formula; space group; system; functional; remark; result
decomposition of surface-bound CHNH to surface-bound CH and NH on aluminum-terminated RuAl(100); -; -; rev-vdW-DF2; not checked against measurements; reaction energy at infinite separation of the adsorbed species 0.43 eV
shorted SrRuO₃(001)/PbTiO₃(001)/SrRuO₃(001) MFM stack (tetragonal P4mm ferroelectric, RuO₂ electrode termination); -; 25 cation planes thick, ending in PbO, cubic perovskite SrRuO3 strained to fit the film, abrupt single-domain model, planes counted from the interface that the polarization points away from; r2SCAN+rVV10; not checked against measurements; "layer-projected DOS at the Fermi energy, cation layer 19 2e-06 per eV per cation; layer-projected DOS at the Fermi energy, cation layer 20 7.6e-05 per eV per cation; layer-projected DOS at the Fermi energy, cation layer 21 5.9e-05 per eV per cation; layer-projected DOS at the Fermi energy, cation layer 22 0.0026 per eV per cation; layer-projected DOS at the Fermi energy, cation layer 23 0.0032 per eV per cation; layer-projected DOS at the Fermi energy, cation layer 24 0.036 per eV per cation"
Cu(111) (clean surface); -; "reaction Hf(NEtMe)4 → Hf(NEtMe)3* + NEtMe* (Hf(NEtMe)4 = tetrakis(ethylmethylamido)hafnium) at a full inhibitor layer of ethanol (bound by EtOH → C2H5O* + ½ H2; 4.7 per nm²), less one molecule per cell,, surface cell area 1.48 nm², p = 10 Pa"; transition-state theory on rev-vdW-DF2//r2SCAN+rVV10; "not checked against measurements; a product has no bond to the surface, and might desorb; from a constrained structure, not a true saddle; includes a rearrangement of the surface; the inhibitors move aside, over an unknown barrier; with estimated vibrations"; log10 k_r (reverse reaction, k_r in s⁻¹) at 250 °C 1.9
SiBr₃N(CH₃)₂(ads) → N(CH₃)₂(ads) + SiBr₃(ads) on Si-terminated t-MoSi₂(112); -; -; r2SCAN+rVV10//rev-vdW-DF2; not checked against measurements; reaction energy at infinite separation of the adsorbed species -1.00 eV
bulk AlF3; R-3c; etch reaction AlF3(s) + 2 THF(g) → AlF3(THF)2(g); HSE06-D3(BJ)//r2SCAN+rVV10; only r2SCAN+rVV10 has a lab check's verdict; overall reaction energy per atom removed 0.78 eV
the gas-phase dissociative electron attachment e⁻ + MoO2Cl(NH2) → MoOCl(NH2) + O⁻; -; -; B2GP-PLYP-D3(BJ)//ωB97X-D3(BJ); "not checked against measurements; a ground state's spin is unsure"; 0 K thermochemical threshold energy 5.39 eV
gas-phase dissociative ionization e⁻ + Nb(NtBu)H3 → Nb(NtBu)H2 + H⁺ + 2 e⁻; -; -; PBE0-D3(BJ)//ωB97X-D3(BJ); not checked against measurements; 0 K thermochemical threshold energy 16.55 eV
bare Mo(110); -; dicarbonyl(cyclopentadienyl)(ethyl)ruthenium adsorbed, 1.12 nm² cell; transition-state theory on r2SCAN+rVV10; -; "Arrhenius activation energy of molecular desorption at 250 °C 4.35 eV; log10 of the pre-exponential factor for molecular desorption in s⁻¹ at 250 °C 20.6; 150 °C rate constant for desorption as the intact molecule, as log10(k/s⁻¹) -31.2; 250 °C rate constant for desorption as the intact molecule, as log10(k/s⁻¹) -21.3; 350 °C rate constant for desorption as the intact molecule, as log10(k/s⁻¹) -14.6; 450 °C rate constant for desorption as the intact molecule, as log10(k/s⁻¹) -9.8"
a free-standing (001) film of 6 cation layers cut from polar orthorhombic (Pca21) HfO2; -; polar axis c, with 2 × (O replaced by 2 F) on each face per 26 Å² cell, faces named by its polarization as cut; r2SCAN+rVV10; "not checked against measurements; the film left that phase as it relaxed, and what it became depends on the search"; "area-normalized excess energy ΔE/2A (average of both faces, relative to the crystal and free HF and H₂O at 0 K) -1.432 J/m^2; ΔE vs. bulk m-phase (P21/c) and free HF and H₂O at 0 K -345.5 meV per cation; E_vac(P+ face) − E_vac(P− face) 0.00 eV"
gaseous BCl2(NEtMe); -; name: dichloro(ethylmethylamino)borane; CCSD(T)//ωB97X-D3(BJ); "not checked against measurements; the ion is at best metastable; a dipole-bound anion wouldn't show in this basis"; adiabatic EA -0.68 eV
non-crystalline In–Ga–Zn oxide with [In]:[Ga]:[Zn] = 5:1:6; -; O atom (bonded to 1 In and 2 Zn at 1.92 to 2.09 Å), quenched structure 1, no defects; LAK on r2SCAN geometries; "such values missed their lab check; a learned potential made the glass"; C_Q(¹⁷O) 3.64 MHz
gas-phase dissociative electron attachment e⁻ + GeMe(vinyl) → Ge(vinyl)⁻ + CH3; -; -; PBE0-D3(BJ)//ωB97X-D3(BJ); not checked against measurements; 0 K thermochemical threshold energy 1.58 eV